Crystal & Symmetry & System & Functional & Remark & Mean atomic volume [Å3/atom] \\
\hline
ordered ZnS0.5Se0.5 & R3m, No. 160 & - & Stillinger-Weber (force field) & - & 21.4 \\
Sc3V3Bi2 & Amm2 & at 2 GPa & DFT (PBE) & doubtful & 19.6 \\
NbZr2O6 & P-3m1, No. 164 & -1% equibiaxial strain in (11-20) & PET-OMat-S (machine-learned potential) & - & 10.9 \\
Sr2InSbN4 & C2/m, No. 12 & -1.5% equibiaxial strain in (001) & PET-OMat-S (machine-learned potential) & - & 14.6 \\